Computed values

formula, space group, case, theory, remark, result
amorphous oxide of In and Ga in the atomic ratio 2:1, -, "Ga atom (bonded to 4 O; to 5 O without the defect; 2.29 Å from the defect) at an O vacancy holding one H (charge +1; as H on metal; the missing O was bonded to 3 In and 1 Ga; nearest metals In at 2.2 Å, In at 2.2 Å, In at 2.2 Å, Ga at 2.3 Å and Ga at 4.0 Å)", LAK on r2SCAN geometries, such values missed their lab check; a learned potential made the glass, ⁷¹Ga QCC (C_Q) 20.8 MHz
low quartz (silica), -, "point defect Os_Si, net charge +2, spin quantum number 1, approx. C2 local symmetry", PBEsol on HSE06 geometries, the ground state is unsure, summed spin population Σρ(O) 0.93 electrons; summed spin population Σρ(Os) 1.03 electrons; summed spin population Σρ(Si) 0.03 electrons
gas-phase dissociative ionization e⁻ + SbH2(SMe) → SbH2 + SMe⁺ (rearranged) + 2 e⁻, -, -, r2SCAN-D4//ωB97X-D3(BJ), not checked against measurements, reaction threshold energy from thermochemistry at 0 K 10.26 eV
amorphous Ga-Zn oxide (Ga:Zn = 1:1), -, "Ga atom (bonded to 4 O; 3.45 Å from the defect) at an O vacancy (charge +2; the missing O was bonded to 1 Ga and 2 Zn; nearest metals Zn at 2.5 Å, Zn at 2.5 Å, Ga at 2.8 Å, Ga at 3.1 Å and Ga at 3.4 Å)", r2SCAN, such values missed their lab check; a learned potential made the glass; includes a lasting rearrangement of the glass, ⁷¹Ga QCC (C_Q) 17.2 MHz; asymmetry parameter η of the electric field gradient tensor 0.56
GaAlSb₂, P4̄m2, "point defect Pd_Ga, alloy with ordered site occupancies", G0W0 from r2SCAN + r2SCAN+rVV10 relaxation energies, "spin-orbit coupling matters here, and is left out; less sure for a partly filled d or f shell; a charge may not be stable; a lower state may be missing; not converged with the cell's size; not checked against measurements", (-1/-2) defect level above the top of the valence band 0.93 eV
wurtzite GaN, P63mc, "Fe on Ga's site next to interstitial Li, charge 0, Cs symmetry, local vibrational mode: the highest of 6", PBEsol at r2SCAN's lattice, -, vibrational frequency in the harmonic approximation 773 cm-1
F-43m SiGe host with selenium incorporated at 3.12% of the germanium lattice positions (7.3×10²⁰ cm⁻³), -, "ordered-alloy model without spin-orbit coupling, periodic arrangement of neutral dopant atoms, undoped bulk r2SCAN cell dimensions", HSE06 on r2SCAN geometries, not checked against measurements; its carriers are neither clearly free nor bound, theoretical VBM-referenced mean energy of the in-gap impurity band (IB) 0.92 eV; theoretical minimum energy E_min of the impurity-derived gap states (vs. VBM) 0.46 eV; theoretical energy above the VBM of the top of the impurity band in the bandgap 1.09 eV; occupied fraction of the impurity-derived gap states 100 %; fraction of the in-gap impurity band localized on Se 14 %; contribution from the neighbours of Se to the impurity band in the band gap 36 %
C diffusion along the coincidence interface of Mo(110) with bcc Ta(110), -, "9:8 interface supercell, azimuthal rotation 19.5°, misfit strain of 1.1% and 1.1% taken up by Ta", r2SCAN, "this method missed its lab check; an idealized interface; metastable, as the host can rebuild around the defect; the defect probably lies lower away from the interface; an atom of the conductor has entered the other material", excess energy of C on an interstitial site over the most favorable C configuration there 0.00 eV
uncovered (110) face of tantalum, -, "C atom (in C10H8Mg; bonded to H and 2 C, and to 3 Ta of the surface) of reacted MgCp2 (split into C10H8Mg (on Ta) and 2 × H (on Ta)), surface coverage 0.81 nm⁻²", PBEsol ΔSCF on r2SCAN+rVV10 geometries, not checked against measurements; other products may be lower, "core-level C 1s binding-energy shift (relative to C bonded to H, 2 C and Mg in gaseous MgCp2, after adding the adsorbate-free surface's work function) -0.39 eV"
ferroelectric orthorhombic hafnia, -, "C_O–Zr_Hf, charge -1, spin 1/2, on the O site with 4 Hf at a mean 2.18 Å, about C1 symmetry, nucleus: Hf with 6 O at 2.08 to 2.31 Å and 1 C at 2.22 Å, 2.22 Å from the atom with the most spin", DD-PBE0 on HSE06 geometries, this charge is never the stable one; the electron may be partly the host's own; the isotropic part lacks core polarization, isotropic hyperfine coupling constant of ¹⁷⁷Hf 79.8 MHz; ¹⁷⁷Hf anisotropic hyperfine parameter b (A∥ = a + 2b) 11.7 MHz
amorphous oxide of In and Ga in the atomic ratio 1:2, -, "O atom (bonded to 3 Ga; 3.04 Å from the defect) at an O vacancy (charge 0; the missing O was bonded to 2 In and 2 Ga; nearest metals Ga at 1.5 Å, In at 1.8 Å, In at 2.2 Å, Ga at 2.5 Å and Ga at 3.7 Å)", LAK on r2SCAN geometries, such values missed their lab check; a learned potential made the glass, ¹⁷O quadrupole coupling C_Q (eQV_zz/h) 5.02 MHz
"hydroxylated bixbyite In2O3(111), with 3.4 bridging OH per nm²", -, "reaction O-InMe2* + OH → O-InMe(OH)* + Me (ligand's substitution by a radical; following O-H* + InMe3 → O-InMe2* + CH4; the grafted In is bonded to one O and one OH of the surface), 1.78 nm² cell", r2SCAN+rVV10, other bonds change too, zero-point energy correction to the reaction energy from the separated reactants to the separated products -0.06 eV
diamond-cubic germanium, -, "point defect Cu_Ge, charge state -1, total spin S = 1, near-C₃ᵥ symmetry, experimental lattice constants", HSE06, the ground state is unsure; probably depends on the cell's size; sensitive to the k-mesh, summed spin population Σρ(Cu) 0.29 electrons; summed spin population Σρ(Ge) 1.71 electrons
amorphous oxide of Ga and Zn in the atomic ratio 1:2, -, "Zn atom (bonded to 4 O; 3.21 Å from the defect) at an O vacancy holding one H (charge -1; as H on metal; the missing O was bonded to 1 Ga and 2 Zn; nearest metals Zn at 1.4 Å, Ga at 1.6 Å, Zn at 2.3 Å, Zn at 3.2 Å and Zn at 3.3 Å)", LAK on r2SCAN geometries, "such values missed their lab check; a learned potential made the glass; metals trap two of the electrons, and in HSE06 such forms are almost never as stable as charge +1", electric quadrupole interaction constant C_Q(⁶⁷Zn) 19.1 MHz
a single In adatom at a B step (with a triangular microfacet) of Al(111), -, -, PBEsol, the same calculation in r2SCAN+rVV10 missed its lab check on barriers, "energy barrier for adatom hops across the upper terrace 0.040 eV; diffusion barrier for hopping along the lower step edge 0.285 eV; barrier for adatom descent by rolling over the step edge, from the upper-edge site 0.158 eV; Schwoebel barrier for hopping over the step edge (descent saddle less terrace saddle) 0.144 eV; step-down diffusion barrier via atomic exchange, relative to the upper-edge site 0.137 eV; Ehrlich-Schwoebel (ES) barrier, exchange mechanism, as descent saddle minus terrace saddle 0.122 eV"
gas-phase ion-pair formation e⁻ + P(NEtMe)2(OH) → P(NEtMe)2⁺ + OH⁻ + e⁻, -, -, r2SCAN-D4//ωB97X-D3(BJ), not checked against measurements, reaction threshold energy from thermochemistry at 0 K 7.70 eV
rutile tin dioxide, P4₂/mnm, "point defect Zn_Sn, charge +2, spin 2, about C2v symmetry, nucleus: Sn with 6 O at 2.00 to 2.16 Å, 2.16 Å from the atom with the most spin, mean of 2 alike", DD-PBE0 on HSE06 geometries, "a lower, rearranged state exists; the isotropic part lacks core polarization", ¹¹⁹Sn isotropic hyperfine parameter 37.5 MHz; anisotropic part (A∥ − a)/2 of the ¹¹⁹Sn hyperfine interaction 1.54 MHz
otherwise clean Si(001)-2×1 with rebonded SB steps, -, "reaction BH2* → BH* + H* (decomposition of an adsorbed fragment; the group's H moves to a surface Si atom that is three or more bonds from its site, and its B atom bonds to a surface Si atom that is two bonds from its site) at two neighbouring rebonded atoms at a step's foot (Si-BH2 and Si-H), 4.73 nm² cell", rev-vdW-DF2//r2SCAN+rVV10, "not checked against measurements; a bare dimer is flat rather than buckled in some state; its electronic state is in doubt; the steps were kept buckled, though a level form with spins is lower in some methods; the surface rearranged as it relaxed", "reaction energy, E(products) − E(reactants) -0.23 eV"
h-boron nitride, -, "O_N–Si_B, at the measured lattice, charge -1, spin 1/2, about C1 symmetry, nucleus: B with 3 N at 1.43 to 1.46 Å, 2.69 Å from the atom with the most spin", r2SCAN on HSE06 geometries, this charge is never the stable one, nuclear quadrupole coupling constant of ¹¹B 3.73 MHz; integrated spin magnetization in the atom's Voronoi volume 0.008 electrons
rhodium metal, Fm3̄m, "randomly distributed substitutional Sn on Rh sites, 12.0 defects per 100 lattice sites, static lattice, directionally averaged", PBEsol + Kubo-Greenwood, -, ρ_0 44.3 μΩ cm; ρ_res/c (c = defect concentration) 3.7 μΩ cm per % of sites
Hf in place of one Si atom 3.4 Å below the Si/Ti-terminated TiSi(210) surface, -, axes b < c < a, rev-vdW-DF2, this method missed its lab check on pure metals, "substitution energy of Hf for Si relative to bulk Hf and bulk Si 3.60 eV; seg. energy (ref. like site at depth 5.0 Å, negative favors this site) 0.21 eV"
silicon carbodiimide nitride, Aea2, point defect Zn_Si, r2SCAN with HSE06 band edges, a further charge may be stable, maximum stable charge state 0.00 e; q_min (lowest stable charge state) -2 e
amorphous In-Ga oxide (In:Ga = 1:5), -, "Ga atom (with a share of the trapped electrons; neighbours O at 1.88, 1.92 and 1.97 Å; nearest metal In at 2.64 Å; 1.49 Å from the defect) at an O vacancy (charge 0; the missing O was bonded to 1 In and 2 Ga; nearest metals In at 1.4 Å, Ga at 1.5 Å, Ga at 2.5 Å, In at 3.4 Å and Ga at 3.6 Å)", LAK ΔSCF on r2SCAN geometries, not checked against measurements; a learned potential made the glass, Ga 2p binding energy relative to the average for gallium in the defect-free film 0.03 eV
cubic SrTiO3, Pm-3m, interstitial Ag, r2SCAN, the spin is unsure; a lower state may be missing, "number of unpaired spins in charge state +3 0.0; number of unpaired spins in charge state +2 1; number of unpaired spins in charge state +1 0.0; Ag site-projected magnetic moment inside the PAW augmentation sphere, defect charge +2 0.34 μB"
amorphous HfAl2O5, -, "reaction Al-O + H2 → Al-H + H-O of one molecule with one Al-O bond, at one 1.8 Å bond picked for a low transition state, with the attacked Al bonded to 4 O, and the leaving O to 3 Al at angles of 120° and 131° to the bond", r2SCAN on r2SCAN+rVV10 geometries, "barely checked against measurements; a learned potential made the glass; other bonds change too; probably about 0.2 eV too low, to judge by coupled cluster on molecules; the search is unsure in glasses with a metal; includes a lasting rearrangement of the glass", transition-state energy relative to the gas-phase molecule and pristine glass 0.83 eV
bare A face of GaAs(111) reconstructed with 2×2 periodicity, -, "reaction GaCl3(g) → GaCl2* + Cl* (dissociative adsorption; GaCl2 goes to the As atom and Cl to the Ga atom) at two bonded surface atoms (bare Ga and bare As), A = 1.66 nm² per surface cell", transition-state theory on ωB97M-V//r2SCAN+rVV10, r2SCAN+rVV10 missed its lab check on barriers, "log₁₀ of the first-order rate constant for reaction from the adsorbed state, in s⁻¹, at 400 °C 11.2; log₁₀ of the first-order rate constant for reaction from the adsorbed state, in s⁻¹, at 550 °C 11.4; log₁₀ of the first-order rate constant for reaction from the adsorbed state, in s⁻¹, at 700 °C 11.6"
IrO2, P42/mnm, He trapped at a vacancy of O, r2SCAN, not checked against measurements, common logarithm of the vacancy content per matrix atom that puts half of the He in He–vacancy complexes at 100 °C -2.8; common logarithm of the vacancy content per matrix atom that puts half of the He in He–vacancy complexes at 400 °C -1.7; common logarithm of the vacancy content per matrix atom that puts half of the He in He–vacancy complexes at 800 °C -1.2
reaction Ir(cyclo[CCH2CH2CHCHCH2CH2CH])(Cp)* → Ir(Cp)* + cyclo[CCH2CH2CHCHCH2CH2CH]* on Ir(100), -, -, harmonic transition-state theory on optB88-vdW//rev-vdW-DF2, the same calculation in rev-vdW-DF2 missed its lab check on barriers; the saddle is mainly another motion than the bond's breaking; further bonds break past the saddle, "log10 of the reverse rate coefficient in s⁻¹ per surface site at 300 °C, for unit coverages of the reacting species 2.0"
beta-silicon carbide, -, "C_Si–V_Si, 3C polytype, charge -1, Cs symmetry, local vibrational mode: the highest of 3, mostly of atoms other than the defect's C, in a phonon gap", PBEsol at r2SCAN's lattice, "its lab check passed, but had no case like this", vibrational frequency in the harmonic approximation 710 cm-1
Ga₃AlP₄, P4̄3m, "point defect Na_Ga, alloy with ordered site occupancies", DD-RSH-CAM, a charge may not be stable; a further charge may be stable, maximum stable charge state 4 e
zirconium carbide, Fm3̄m, "point defect Sc_Zr, element-rich limits at μ_i = μ_i(pure element) or where a vacancy formation energy reaches zero, other compounds neglected", PBEsol on r2SCAN geometries, not checked against measurements, "solution energy of Sc under Zr-rich conditions, relative to bulk Sc 0.11 eV; solution energy of Sc under C-rich conditions, relative to bulk Sc -0.86 eV"
"hydroxylated monoclinic ZrO2(-111), with 4.5 bridging OH per nm²", -, "surface Zr atom (bonded to 6 O, and to O of the adsorbate; 1.6 Å below the adsorbate-free surface's top heavy atom) beside adsorbed atomic O, coverage 0.75 per nm²", HSE06 ΔSCF on r2SCAN+rVV10 geometries, "its lab check passed, but had no case like this; a bond of the surface opens; less sure for a transition metal in a compound", zirconium 3d5/2 core-electron binding energy shift (ΔCEBE) from the same level in the substrate -0.04 eV